DFT results

Task: estimate the r²SCAN result for niobium molybdenum oxide (Nb2MoO8) (C2/m, No. 12).
Answer: mean distance between the niobium site and the 5 closest atoms 1.948 Å

Task: estimate the GGA-PBEsol result for hafnium zirconium tin selenide (HfZrSnSe6) (P3m1, No. 156) (external pressure of 1 GPa).
Answer: lattice parameter a 4.710 Å, length of lattice vector c 11.21 Å, mass density 6.646 g cm⁻³, average nearest-neighbor distance 2.714 Å, minimum first-shell coordination distance d_min of Zr 2.601 Å and distance from Zr to its farthest first-shell neighbor 2.862 Å

Task: estimate the GGA-PBEsol result for cadmium lead tin sulfide (Cd2Pb3Sn3S8) (Pmm2, No. 25).
Answer: cell volume per atom 23.3 A^3/atom

Q: What does TM give for NiAg (Pmma) (spins ferromagnetic)?
A: The net magnetization is 0.16 μ_B/atom.

Task: estimate the optB88-vdW result for MoGe2 (Pnma).
Answer: DOS within ~0.4 eV of EF 0.154 states/eV per atom

Q: What does r²SCAN give for C8MoNb4Si3 (P3m1, No. 156) (+1.6% equibiaxial strain in (0001), other strain components zero)?
A: The average nearest-neighbor distance is 1.999 Å, the minimum first-shell coordination distance d_min of Si is 1.925 Å and the distance from Si to its farthest first-shell neighbor is 1.977 Å.

Q: What does HISS give for CrMoPt6 (P-6m2) (remark: doubtful: the cells may be in different spin or electronic states, so their differences needn't come from the stated change)?
A: The DOS within ~0.2 eV of EF is 0.434 states/eV per atom.

Task: estimate the HISS result for ordered Cd0.25Hg0.75S (P-43m, No. 215) (using the MgHg3S4 cell parameters).
Answer: me* 0.11 m_e

Q: What does GGA-PBEsol give for SSeTe4Zn6 (Cm, No. 8)?
A: The ΔHf is -0.37 eV atom⁻¹.

Task: estimate the LDA result for cadmium mercury zinc telluride (Cd2HgZn2Te5) (R3m, No. 160).
Answer: theoretical band gap 0.21 eV

Task: estimate the MACE-MPA-0 (machine-learned potential) result for CaSeO3 (P21/c) (-0.75% biaxial strain in the (010) plane).
Answer: ΔE vs. the undeformed cell 0.502 meV/atom and mean in-plane normal stress in the tension-positive convention -0.725 GPa

Q: What does PET-OMat-S (machine-learned potential) give for Ge2HfPt4Si2Zr2 (Immm, No. 71) (remark: without LO-TO splitting)?
A: The maximum zone-center phonon frequency (no LO-TO splitting) is 360 cm⁻¹.

Task: estimate the r²SCAN result for C2CaO6Sn (R-3, No. 148) (+3% equibiaxial strain in (0001), other strain components zero).
Answer: hole effective mass (harmonic mean over directions) 2.695 m_e, ΔE vs. the undeformed cell 12.98 meV/atom and mean in-plane normal stress in the tension-positive convention 5.382 GPa

Task: estimate the LDA result for barium vanadium trisulfide (Pm-3m, No. 221) (external pressure of 6 GPa).
Answer: DOS within ~0.2 eV of EF 0.521 states/eV per atom and spin polarization around the Fermi energy 12.30 %

Task: estimate the SevenNet-l3i5 (machine-learned potential) result for palladium indium tin oxide (PdIn2SnO6) (R3, No. 146) (remark: without LO-TO splitting).
Answer: maximum zone-center phonon frequency (no LO-TO splitting) 545 cm⁻¹

Task: estimate the r²SCAN result for lanthanum molybdenum nitride (LaMoN3) (P21/m, No. 11) (biaxially strained by -2% in the (001) plane) (remark: doubtful).
Answer: hole effective mass (harmonic mean over directions) 1.347 m_e

Task: estimate the BEEF-vdW result for hafnium vanadium platinum sulfide (HfVPtS6) (Cm, No. 8).
Answer: highest spin magnetic moment among all atomic sites 1.108 μ_B

Q: What does r²SCAN give for lithium copper chromium telluride (Li2Cu2CrTe4) (C2/m, No. 12)?
A: The mean distance between the lithium site and the 14 closest atoms is 3.330 Å.

Task: estimate the PET-OMat-S (machine-learned potential) result for chalcopyrite copper aluminium ditelluride (ε_[100] = +0.8%, uniaxial).
Answer: cell volume per atom 28.0 A^3/atom

Q: What does GGA-PBEsol give for Cd4SSe2Te (I-42m, No. 121)?
A: The hole effective mass (harmonic mean over directions) is 0.167 m_e, the G_Hill is 15.45 GPa, the Young's modulus (Voigt–Reuss–Hill average) is 42.13 GPa, the c11 is 63.44 GPa and the c12 is 45.35 GPa.

Q: What does optB88-vdW give for C2H6Br5SeTa (Cmc21) (remark: doubtful)?
A: The me* is 3.81 m_e.

Task: estimate the rVV10 result for GeH2I2 (C2/m, No. 12) (remark: doubtful: it relaxed to a cell whose proportions differ from the given one's by over 8%).
Answer: theoretical band gap 2.10 eV

Q: What does r²SCAN give for the Y-Hf-Ni compound Y2Hf2Ni3 (R-3m, No. 166) (using the Y2Hf2Ir3 cell parameters)?
A: The DOS within ~0.2 eV of EF is 0.621 states/eV per atom.

Q: What does GGA-PBEsol give for hafnium zirconium nickel silicide (HfZr2NiSi4) (Pm, No. 6) (biaxially strained by -2.25% in the (010) plane)?
A: The cell volume per atom is 15.7 A^3/atom.

Task: estimate the MACE-MPA-0 (machine-learned potential) result for the Ti-Rh-Cu compound TiRhCu2 (I4/mmm, No. 139) (ε_[100] = +3%, uniaxial).
Answer: ΔE vs. the undeformed cell 3.312 meV/atom and uniaxial tensile stress (negative in compression) 2.793 GPa

Task: estimate the MACE-MPA-0 (machine-learned potential) result for calcium ruthenium nitride (CaRuN3) (Cmcm, No. 63).
Answer: cell volume per atom 14.1 A^3/atom

Task: estimate the rMGGAC result for HfP2Sb2Zr3 (P3m1, No. 156).
Answer: theoretical band gap 0.00 eV

Q: What does r²SCAN give for barium silver zinc silicide (BaAg2ZnSi) (Imm2, No. 44)?
A: The DOS within ~0.2 eV of EF is 0.303 states/eV per atom.

Q: What does rMS-RPBEl give for Rb4Te3Se (Pm) (-1.5% biaxial strain in the (001) plane)?
A: The hole effective mass (harmonic mean over directions) is 0.718 m_e.

Q: What does r²SCAN+D3(BJ) give for BiSF (P63mc)?
A: The mass density is 6.759 g cm⁻³, the average nearest-neighbor distance is 2.554 Å, the lattice parameter a is 4.038 Å, the length of lattice vector c is 9.047 Å and the mean distance between the sulfur site and the 3 closest atoms is 2.745 Å.

Q: What does GGA-PBEsol give for the Ti-Ru compound Ti5Ru6 (Immm, No. 71) (biaxially strained by +2% in the (100) plane)?
A: The theoretical band gap is 0.00 eV.

Q: What does HSE06+D3 give for C6H14S5 (C2) (at 3 GPa)?
A: The theoretical band gap is 4.78 eV.